pre-reaction complex of the gas-phase protolysis Ta(CH3O)2F3 + CH3OH → Ta(CH3O)3F2 + HF, spin singlet by ωB97X-D3(BJ) → Ta-F bond length (bond that breaks during the reaction) 1.93 Å, MBO(Ta–F) for the bond broken during the reaction 0.90, H-O bond length (bond that breaks during the reaction) 0.97 Å, MBO(H–O) for the bond broken during the reaction 0.94, Ta–O separation for the bond created by the reaction 2.29 Å, Ta–O Mayer BO (bond made in the reaction) 0.34
hydroxylated α-cristobalite SiO2(101) (single silanols, 4.9 OH/nm²), band of the C-C stretch of CH bonded to two C and Hf (the lower in wavenumber of 2 such; one mode per cell) at the reacting site before the step O-Hf(C5H5)(OH)2* + H2O → O-Hf(OH)3* + CpH (earlier: HfCp(NMe2)3 binds at O-H and loses NMe2 as HNMe2, then H2O replaces the grafted group's NMe2 with OH, releasing HNMe2 (twice)), slab model with a cell area of 1.6 nm² by r2SCAN+rVV10 → mean internuclear distance r of the bonds taking part in the stretch 1.417 Å, Cartesian force constant of the bonded pair projected onto the bond axis 28.8 eV/Å²
monoclinic ZrO2, O-Si pair (O_i–Si_Zr), charge +1, spin 1/2, about C1 symmetry, nucleus: O with 1 Si at 1.78 Å and 2 Zr at 2.10 to 2.22 Å, 2.3 Å from the atom with the most spin by HSE06 → integrated p spin density inside the atomic PAW sphere 0.065 electrons
gas-phase ligand exchange between RuHF4 and BH3 to form RuH2F3 and BH2F by transition-state theory with Eckart tunneling on r2SCAN-D4//ωB97X-D3(BJ) (ωB97X-V for some structures) (remark: not checked against measurements; in ωB97M-V at 300 °C it's limited by collisions, so only an upper bound; a lower saddle may exist; needs a change of spin, so may be far slower; overstated, as the saddle lies below the reactants; a path in another spin may be far faster) → lg(k/cm³ molecule⁻¹ s⁻¹) for reaction on the quartet spin surface at 100 °C and p → ∞ -9.4, lg(k/cm³ molecule⁻¹ s⁻¹) for reaction on the quartet spin surface at 200 °C and p → ∞ -9.8, lg(k/cm³ molecule⁻¹ s⁻¹) for reaction on the quartet spin surface at 300 °C and p → ∞ -10.1, lg(k/cm³ molecule⁻¹ s⁻¹) for reaction on the quartet spin surface at 400 °C and p → ∞ -10.4
non-crystalline Si4O5N2, reaction Si-O + HBr → Si-Br + H-O of one molecule with one Si-O bond, one typical bond, r = 1.66 Å, θ(Si–O–Si) = 93°, nearest neighbors of attacked Si: 3 O and 1 N, of leaving O: 2 Si by r2SCAN+rVV10 (remark: a learned potential made the glass) → ZPE correction to the energy of the unreacted molecule next to the bond (relative to the free gas and bare glass) 0.07 eV
B4C (Cm), interstitial Pt, with the pure elements as reservoirs by HSE06 (remark: a lower state may be missing; a hybrid suits this metal reservoir poorly; not checked against measurements) → defect formation energy at mid-gap 6.40 eV, most stable charge state with the Fermi level at midgap 0.00 e, defect formation energy at the valence band maximum (q = +2) 5.10 eV, defect formation energy at the valence band maximum (q = +1) 5.52 eV, defect formation energy at the valence band maximum (q = 0) 6.40 eV, defect formation energy at the valence band maximum (q = -2) 12.57 eV
HfB2 (#191), Cl diffusing interstitially by PBEsol on rescaled r2SCAN geometries (remark: not checked against measurements) → activation barrier for 3D migration neglecting zero-point vibrational energy 0.99 eV, activation energy for three-dimensional migration including r2SCAN zero-point energy 0.96 eV
rearranged form of amorphous Al2O3 with F, then modified (O replaced by 2 F: 0.9 per nm²), recoil ejection of AlF2 from the surface, kick along the outward normal to the group AlF2 as a whole, which has 2 Al-O bonds to the surface and whose Al lies 1.32 Å below the highest atom, 1.11 nm² cell at 0 K by r2SCAN+rVV10 on r2SCAN geometries (remark: not checked against measurements; a learned potential made the glass) → unrelaxed removal energy of neutral AlF2 (all atoms fixed) 7.94 eV
Mo((CH3)3CN)2(N(CH3)2)2 adsorbed on Mo(321) precovered with 16.2 B per nm², periodic surface cell of 1.67 square nanometres by r2SCAN+rVV10//rev-vdW-DF2 (remark: the same calculation in rev-vdW-DF2 missed its lab check on clean surfaces; an adsorbed state may be short-lived) → surface binding energy of the adsorbate, E_b (negative if bound) -4.38 eV
pristine GaN(10-10), O atom (in O4Ru; bonded to Ru, and to Ga of the surface) of reacted RuO4 (split into O3Ru (on Ga and N) and O (on Ga)), θ = 1.01 nm⁻² by r2SCAN on r2SCAN+rVV10 geometries (remark: other products may be lower; less sure, as electrons probably drifted into a level that the hole pulls down) → Bader charge on core-ionised O, counting the hole's positive charge -0.64 e, Bader electrons gained by the adsorbate upon core-hole creation (overestimates the charge transfer) 0.56
amorphous phase of In-Ga-Zn-O with 3:1:1 cation stoichiometry, O atom (of a hydroxyl; neighbours In at 2.20 Å (which has 5 O), In at 2.22 Å (5 O), In at 2.40 Å (6 O); H at 1.003 Å; 1.0 Å from the defect) at interstitial H (charge +1; as a hydroxyl; nearest metals In at 2.6 Å, Ga at 2.7 Å, In at 2.7 Å, In at 2.8 Å and In at 2.8 Å), 1 eV broadening, energies calibrated against the measured ZnO peak by r2SCAN with half a core hole (remark: such values missed their lab check; a learned potential made the glass) → oxygen K-edge XAS onset (0.25 Mb cross-section threshold) 532.51 eV, center of gravity of the O K-edge absorption from 528 to 548 eV 539.89 eV, energy of the 1st of 4 peaks in the oxygen K-edge X-ray absorption spectrum 534.1 eV, O K-edge NEXAFS peak energy (2nd peak out of 4) 535.8 eV, energy of the 3rd of 4 peaks in the O K-edge XAS spectrum 541.0 eV, position of the 4th of 4 absorption peaks at the O K edge 546.1 eV
elementary step *N2O → *NO + *N on Ru(0001) in the presence of 1.9 adsorbed MeCp per nm², periodic surface cell of 1.59 square nanometres by harmonic transition-state theory on optB88-vdW//rev-vdW-DF2 (remark: the same calculation in rev-vdW-DF2 missed its lab check on clean surfaces' barriers) → log10(k_f/s⁻¹) at 200 °C 11.3, log10(k_f/s⁻¹) at 300 °C 11.6, log10(k_f/s⁻¹) at 400 °C 11.8, log₁₀(k_−1/s⁻¹), reverse step, per site with θ = 1 for each reacting adsorbate, T = 300 °C -7.2, log10 γ (reaction probability per gas-phase collision with the surface, no blocking by the layer, 300 °C) 0.0